Calculated properties

derived from AMSET without the carriers' screening of phonons (r2SCAN's bands fitted to HSE06's, with spin-orbit coupling), and from the phonons' Boltzmann equation (r2SCAN+rVV10) gives Ga2SbSe4 (P4/nnc, No. 126) a maximum n-type thermoelectric figure of merit at 900 K (κL scaled from 300 K) of 0.385.

derived from AMSET without the carriers' screening of phonons (r2SCAN's bands fitted to HSE06's, with spin-orbit coupling), and from the phonons' Boltzmann equation (r2SCAN) predicts that ScVO2(TeO3)2 (P21/c, No. 14) has a maximum n-type thermoelectric figure of merit at 900 K (κL scaled from 300 K) of 0.017.

derived from AMSET without the carriers' screening of phonons (r2SCAN's bands fitted to HSE06's, with spin-orbit coupling), and from the phonons' Boltzmann equation (r2SCAN+rVV10) predicts that MgZn2Se3 (Cc, No. 9) has a maximum n-type thermoelectric figure of merit at 900 K (κL scaled from 300 K) of 0.125.

derived from AMSET without the carriers' screening of phonons (r2SCAN's bands fitted to HSE06's, with spin-orbit coupling), and from the phonons' Boltzmann equation (r2SCAN) gives MgCd2Se2S (Cmc21, No. 36) a maximum n-type thermoelectric figure of merit at 900 K (κL scaled from 300 K) of 0.241.

derived from AMSET without the carriers' screening of phonons (r2SCAN's bands fitted to HSE06's, with spin-orbit coupling), and from the phonons' Boltzmann equation (r2SCAN) predicts that orthorhombic SnWO4 has a maximum n-type thermoelectric figure of merit at 900 K (κL scaled from 300 K) of 0.266.

derived from AMSET without the carriers' screening of phonons (r2SCAN's bands fitted to HSE06's, with spin-orbit coupling), and from the phonons' Boltzmann equation (r2SCAN+rVV10) gives CaMgZnAs2 (P3m1, No. 156) (temperature: 900, bands: hse06, carriers: electrons, doping: 19) a maximum n-type thermoelectric figure of merit at 900 K (κL scaled from 300 K) of 1.231.

derived from AMSET without the carriers' screening of phonons (r2SCAN's bands fitted to HSE06's, with spin-orbit coupling), and from the phonons' Boltzmann equation (r2SCAN+rVV10) gives PbIn2S4 (Pnma, No. 62) a maximum n-type thermoelectric figure of merit at 900 K (κL scaled from 300 K) of 0.646.

derived from AMSET without the carriers' screening of phonons (r2SCAN's bands fitted to HSE06's, with spin-orbit coupling), and from the phonons' Boltzmann equation (r2SCAN) gives Mg2SnGeN4 (Pc) (temperature: 900, bands: hse06, carriers: electrons, doping: 19) a maximum n-type thermoelectric figure of merit at 900 K (κL scaled from 300 K) of 0.028.

derived from AMSET without the carriers' screening of phonons (r2SCAN's bands fitted to HSE06's, with spin-orbit coupling), and from the phonons' Boltzmann equation (r2SCAN) predicts that CaRh2O4 (Pnma) has a maximum n-type thermoelectric figure of merit at 900 K (κL scaled from 300 K) of 0.106.

derived from AMSET without the carriers' screening of phonons (r2SCAN's bands fitted to HSE06's, with spin-orbit coupling), and from the phonons' Boltzmann equation (r2SCAN) gives CaYO(BO3) (Pnma, No. 62) a maximum n-type thermoelectric figure of merit at 900 K (κL scaled from 300 K) of 0.073.

derived from AMSET without the carriers' screening of phonons (r2SCAN's bands fitted to HSE06's, with spin-orbit coupling), and from the phonons' Boltzmann equation (r2SCAN+rVV10) predicts that Ac3InS6 (Cmc21) has a maximum n-type thermoelectric figure of merit at 900 K (κL scaled from 300 K) of 0.19.

derived from AMSET without the carriers' screening of phonons (r2SCAN's bands fitted to HSE06's, with spin-orbit coupling), and from the phonons' Boltzmann equation (r2SCAN) gives CuCdAlS3 (Cm, No. 8) a maximum n-type thermoelectric figure of merit at 900 K (κL scaled from 300 K) of 0.258.